Calculated properties

Ca2Ru2O7 [I41/amd, tetragonal], Gd incorporated on the Ca sublattice, 1 in 8 by HSE12 → largest on-site spin moment 6.904 μ_B